Calculated properties

amorphous In-Ga-Zn oxide (In:Ga:Zn = 2:1:1), O atom (neighbours In at 2.05 Å (which has 5 O), In at 2.06 Å (5 O), In at 2.17 Å (6 O); 2.97 Å from the defect) at an O vacancy (charge +1; the missing O was bonded to 3 In and 1 Ga; nearest metals In at 1.9 Å, Ga at 2.2 Å, In at 2.7 Å, In at 3.4 Å and In at 3.6 Å); HSE06 on r²SCAN geometries (remark: a learned potential made the glass; this form is never the stable one in HSE06); l = 0 component of the spin population in the atom's PAW augmentation sphere: 0.008 electrons; p-electron spin moment of the atom within its PAW sphere: 0.059 electrons
TiN(100), initially unterminated, after 8.4 N/nm² were exchanged for 2 O each, 0.71 nm² cell; r²SCAN+rVV10 (remark: a rebuilt layer, which a real surface needn't reach; from a provisional projection); mean O-Ti ICOHP for added O bonded to 3 Ti: -4.14 eV; ICOBI bond index of the O–Ti bonds, averaged over added O with Ti coordination number 3: 0.61
CH₂NH(ads) → CH₂N(ads) + H(ads) on Al-terminated Al₃Ti(110); harmonic transition-state theory on r²SCAN+rVV10//rev-vdW-DF2 (remark: the same calculation in rev-vdW-DF2 missed its lab check on barriers); log10 of the forward rate coefficient in s⁻¹ at 200 °C: 6.4; log10 of the forward rate coefficient in s⁻¹ at 300 °C: 7.6; log10 of the forward rate coefficient in s⁻¹ at 400 °C: 8.5; log10 of the reverse rate constant in s⁻¹ at 300 °C, per site at unit coverages: 2.4; log10 of the reactive sticking probability at 300 °C: 0.0
the reaction Ti(CH3)2Cp2* → Ti(CH3)Cp2* + CH3* on Si-terminated C49-TiSi2(021) (axes a < c < b); harmonic transition-state theory on RPBE//rev-vdW-DF2 (remark: only an estimate, as no saddle converged); log10 of the forward rate coefficient in s⁻¹ at 200 °C: 4.2; log10 of the forward rate coefficient in s⁻¹ at 300 °C: 5.5; log10 of the forward rate coefficient in s⁻¹ at 400 °C: 6.5; log10 of the reverse rate constant in s⁻¹ at 300 °C, per site at unit coverages: -0.3; log10 of the reactive sticking probability at 300 °C: -13.2
CoCp(CO)2 adsorbed on Si-terminated CoSi2(111); rev-vdW-DF2 (remark: this method missed its lab check); Ead (negative = bound): -1.32 eV; formation energy w.r.t. Co(s) + CH₄(g) + H₂O(g) + H₂(g): 8.43 eV
additional zinc atom in the amorphous In₂O₃ matrix, charge +2, mean over cells' lowest sites; r2SCAN (remark: a learned potential made the glass); Bader charge of Zn: 1.25 e; total magnetization: 0 Bohr magnetons
Co(0001), with a full layer of H in fcc hollows, band of the in-plane vibration of H bonded to three Co (the 3rd highest in wavenumber of 4 such; one mode per cell), 0.8 nm² cell; PBEsol (remark: such values missed their lab check in r2SCAN+rVV10); vibrational frequency in the harmonic approximation: 1020 1/cm
amorphous Ga₂O₃, O atom (neighbours Ga at 1.86 Å (which has 5 O), Ga at 1.87 Å (4 O), Ga at 1.90 Å (4 O); 2.38 Å from the defect) at an O vacancy holding one H (charge +1; as H on metal; the missing O was bonded to 4 Ga; nearest metals Ga at 1.8 Å, Ga at 2.1 Å, Ga at 2.2 Å, Ga at 2.3 Å and Ga at 3.4 Å); r²SCAN ΔSCF (remark: not checked against measurements; a learned potential made the glass; without the cell's charged background, about 0.2 eV higher per unit of positive charge); core-electron binding energy shift ΔCEBE of O 1s from the O mean in the defect-free film: 0.63 eV
CHF₃ on an unpassivated rutile TiO₂(110) surface, coverage 0.87 per nm², intact; ωB97M-V//r²SCAN+rVV10 (remark: not checked against measurements; depends on the slab's thickness); energy of adsorption, negative when adsorption is favorable: -0.66 eV
gas-phase reaction SiI3N(CH3)2 → CH3NCH2 + SiHI3; PBE0-D3(BJ); transition-state imaginary frequency, given as a positive number: 845 1/cm; stretched C-H bond length in the TS geometry (bond breaking): 1.824 Å; stretched Si-N bond length in the TS geometry (bond breaking): 1.812 Å; forming Si-H bond distance at the TS: 1.625 Å
Si(100)-p(2×2) + 3.4 Cl/nm², adsorbed on the bare buckled-dimer surface, 1.18 nm² cell; r²SCAN+rVV10 (remark: this method missed its lab check on level shifts); modification-induced vacuum level shift, measured against the potential deep inside the slab: 0.44 eV
hydrogen-terminated Si(001)-2×1 surface, reaction Si2Cl6(g) + H* → SiCl3* + SiHCl3(g) (exchange with a surface group; the two bonds swap partners) at a surface Ge atom next to Si, 2.36 nm² cell; transition-state theory on HSE06-D3(BJ)//r²SCAN+rVV10 with a ωB97M-V cluster correction (remark: not checked against measurements; a lower path may exist); common logarithm of the rate coefficient in s⁻¹ for reaction from the adsorbed state at T = 800 °C: 0.3; common logarithm of the rate coefficient in s⁻¹ for reaction from the adsorbed state at T = 1000 °C: 2.4
Ga vacancy near the interface of Al2O3 on GaN(0001), 0.8 Å into the GaN from interface 1, the Ga face, (0001), of GaN against Al2O3, at a site bonded to 3 N + 1 O; HSE06 (remark: one site in one model; a broken-symmetry spin state; this method missed its lab check); Fermi contact coupling of 14N at the atom carrying the most spin, charge state 0: 33.4 MHz
amorphous SiO2 with 4.1 OH per nm², isopropoxodimethylaluminium adsorbed on a full inhibitor layer of acetic acid (bound by AcOH + OH* → C2H3O2* + H2O; 3.4 per nm²), 1.45 nm² cell; transition-state theory on ωB97M-V//r²SCAN+rVV10 (remark: not checked against measurements; one patch of a glass that a learned potential made; the slab has a lower form; with estimated vibrations); Arrhenius Ea for molecular desorption at 250 °C: 1.38 eV; common logarithm of k_des in s⁻¹ for the molecularly adsorbed species leaving intact at 150 °C: 4.2; common logarithm of k_des in s⁻¹ for the molecularly adsorbed species leaving intact at 250 °C: 7.3; common logarithm of k_des in s⁻¹ for the molecularly adsorbed species leaving intact at 350 °C: 9.5
tetragonal (P42/nmc) ZrO2 with Ce on 37.5% of the cation sites, stress-free, one quasi-random Zr20Ce12O64 cell; r²SCAN+rVV10 (remark: not checked against measurements); Hill bulk modulus, BH: 156 GPa; GH: 62 GPa
bare amorphous HfO2, recoil ejection of O from the surface, kick along the outward normal to the O atom, which has 2 O-Hf bonds to the surface and is outermost, 1.19 nm² cell at 0 K, one trajectory after a recoil of 10.46 eV; r²SCAN molecular dynamics (remark: a learned potential made the glass); peak magnitude of the restoring force acting on the O recoil: 6.02 eV/Å; O rise at F_max: 0.89 Å; emission angle with respect to the normal at the moment the oxygen escapes the surface: 26 degrees; kinetic energy of O parallel to the surface at the moment of escape: 0.20 eV; E_kin of the slab at the instant the ejected O clears the surface: 0.18 eV; largest displacement of any substrate atom when the oxygen atom breaks free of the surface: 0.25 Å
amorphous In-Ga oxide (In:Ga = 1:1), In atom (bonded to 5 O; 2.66 Å from the defect) at interstitial H (charge +1; as a hydroxyl; nearest metals In at 2.6 Å, In at 2.7 Å, Ga at 2.8 Å, In at 2.8 Å and Ga at 2.9 Å); r2SCAN (remark: such values missed their lab check, which had only other elements; a learned potential made the glass); ¹¹⁵In NQCC (C_Q): 264 MHz; electric field gradient asymmetry parameter: 0.25
elementary step CHC(C)CHCHC* + * → CHCHC* + CHCC* on Si-terminated NiSi₂(111); harmonic transition-state theory on optB88-vdW//rev-vdW-DF2 (remark: the same calculation in rev-vdW-DF2 missed its lab check on barriers; the surface itself rearranges); log10 of the forward rate coefficient in s⁻¹ at 200 °C: 2.6; log10 of the forward rate coefficient in s⁻¹ at 300 °C: 4.4; log10 of the forward rate coefficient in s⁻¹ at 400 °C: 5.7; log10 of the reverse rate constant in s⁻¹ at 300 °C, per site at unit coverages: 8.1
amorphous In-Ga-Zn oxide (In:Ga:Zn = 1:3:2), O atom (of a hydroxyl; neighbours Zn at 2.02 Å (which has 4 O), Ga at 2.14 Å (6 O), In at 2.28 Å (5 O); H at 0.972 Å; 0.97 Å from the defect) at interstitial H (charge +1; as a hydroxyl; nearest metals Zn at 2.4 Å, Zn at 2.5 Å, Ga at 2.6 Å, Zn at 2.7 Å and In at 2.7 Å); HSE06 ΔSCF on r²SCAN geometries (remark: a learned potential made the glass; without the cell's charged background, about 0.2 eV higher per unit of positive charge); core-electron binding energy shift ΔCEBE of O 1s from the O mean in the defect-free film: 1.51 eV
an O vacancy with 2 N in place of 2 O beside it near the interface of amorphous SiO2 on amorphous InGaZnO4 (model 2), 0.4 Å into the amorphous SiO2 from interface 1; HSE06 (remark: one site in one model; one charge is only metastable; includes a wider rearrangement of the stack; this method missed its lab check); 0/-1 CTL referenced to the VBM of amorphous InGaZnO₄: 4.64 eV; 0/-2 CTL referenced to the VBM of amorphous InGaZnO₄: 3.74 eV
amorphous Al2O3 with 7.2 F per nm², MoOCl4 adsorbed, 1.11 nm² cell; r²SCAN+rVV10 (remark: includes a rearrangement of the surface; one patch of a glass that a learned potential made; the slab has a lower form); adsorption-induced change in cell dipole moment, positive with the positive end outward: 0.30 e Å; zero-point vibrational energy correction to E_ads: 0.02 eV; ΔS_ads^harm at 250 °C, 1 bar: -178 J/(mol K)
amorphous multicomponent oxide with In, Ga and Zn cations in a mole ratio of 4:2:3, O atom (bonded to 4 In; 2.40 Å from the defect) at an O vacancy holding one H (charge +1; as H on metal; the missing O was bonded to 3 In; nearest metals In at 2.0 Å, In at 2.5 Å, Zn at 2.8 Å, In at 2.9 Å and In at 3.3 Å); r2SCAN (remark: not checked against measurements; a learned potential made the glass; without the cell's charged background, about 0.2 eV higher per unit of positive charge; with the core hole its sign may differ); initial-state ΔBE(O 1s) vs. the O mean in the defect-free film: -0.28 eV; initial-state chemical shift of the O 1s XPS binding energy from the same atom's defect-free value: 0.43 eV
polar orthorhombic (Pca21) ZrO2 with Si on 6.25% of the cation sites, (001) film at -1% biaxial strain, one quasi-random Zr30Si2O64 cell; LDA (remark: not checked against measurements); εr^S (static, mean): 25.9; out-of-plane static relative permittivity of the film, strain-clamped: 31.1; mean high-frequency relative permittivity: 5.37; κ along the long axis a (static, fixed strain): 19.4; low-frequency dielectric constant along [010], clamped cell: 27.2; polar-axis (c) static dielectric constant, strain-clamped: 31.1
the gas-phase reaction ZrHCl3 → ZrHCl2 + Cl; CCSD(T)//PBE0-D3(BJ) (remark: not checked against measurements); enthalpy of bond dissociation at 298 K: 492.1 kJ/mol
the gas-phase reaction In(OEt)3 → InH(OEt)2 + MeCHO; ωB97M(2)//PBE0-D3(BJ) (remark: not checked against measurements); 298 K reaction enthalpy: 75.1 kJ/mol
the gas-phase dissociation CuCp(C2H4)⁺ → CuCp + C2H4⁺; ωB97M-V//ωB97X-D3(BJ) (remark: not checked against measurements); dissociation energy at 0 K: 4.54 eV
wurtzite gallium(III) nitride in P6₃mc, No. 186, interstitial phosphorus diffusion, path: the lowest for long-range travel within one plane, charge +3; PBEsol (remark: not checked against measurements); lowest principal value of the elastic dipole difference, saddle point minus orientation-averaged ground state (positive = expansive): -15.1 eV; second-largest eigenvalue of the migration dipole tensor P_sad − ⟨Pgs⟩, ground state averaged over its orientations, positive sign for dilation: 4.7 eV; largest principal value of the saddle-point elastic dipole tensor relative to the orientationally averaged ground-state dipole tensor (positive for lattice expansion): 17.7 eV
Ge(100)-(2×1) with coadsorbed OH and H (one pair per dimer, all OH along one edge of the dimer row), band of the O-H stretch of weakly hydrogen-bonded OH bonded to Ge (2 modes per cell) at the reacting site after the step O-H* + SiMe3(NMe2) → O-SiMe3* + HNMe2, 1.3 nm² cell; r²SCAN+rVV10 (remark: the product may have lower forms); harmonic band position averaged over modes with intensities as weights: 3669 1/cm; harmonic wavenumber after deuteration (H → D): 2672 1/cm
InGaZnO₄ quenched into the amorphous state at 270 K ps⁻¹, O atom (bonded to 3 In and 1 Zn; 3.32 Å from the defect) at an O vacancy holding one H (charge +1; as H on metal; the missing O was bonded to 2 In and 2 Ga; nearest metals Ga at 1.8 Å, In at 2.1 Å, Ga at 2.3 Å, In at 2.5 Å and In at 3.6 Å); HSE06 on r²SCAN geometries (remark: such values missed their lab check; a learned potential made the glass; the sign means little, as η is near 1); ¹⁷O C_Q: -1.93 MHz
gaseous Pt(OAc), name: (acetato)platinum; ωB97M-V//ωB97X-D3(BJ) (remark: spin-contaminated); platinum 5d content of the orbital vacated by vertical electron removal: 65 %; oxygen 2p content of the orbital vacated by vertical electron removal: 29 %; root-mean-square (RMS) radius of the orbital from which the electron is removed in vertical ionization: 1.5 Å
Cr(110)/wz-GaN(0001)/Cr(110) heterostructure under short-circuit conditions, 8 cation planes thick, bcc Cr strained to fit the film, single domain; r²SCAN+rVV10 (remark: not checked against measurements; an interface reacted); out-of-plane strain εzz in the middle of the film (vs. bulk at the same in-plane lattice constants): 0.0 %
the aqueous cleavage of the Si-O bond of Si(OSiH3)2Cl-OSiH3 (a cluster model of SiO2) by acid hydrolysis with H3O⁺, 3 further explicit waters, etchant at 1 mol/L, associative path; LC-ωPBE-D3(BJ)/SMD//B3LYP-D4 (remark: this method missed its lab check; a lower path may exist; probably too high, as the hydronium must stay beside the bond); free energy of activation ΔG_act (25 °C, max. rise from reactants or any prior minimum): 115.3 kJ/mol; lg(k/s⁻¹) per bond from Eyring theory at 25 °C and c(etchant) = 1 mol/L: -7.4